Simulation summary

Compound, Case, Method, Remark, "Intrinsic activation energy of the surface step, from the adsorbed reactant [eV]"
reaction chain-C6* → CCCCC* + C* on Si-terminated IrSi(011) (axes b < a < c), chain-C6: a chain of bare carbon atoms, rev-vdW-DF2, this method missed its lab check, 1.98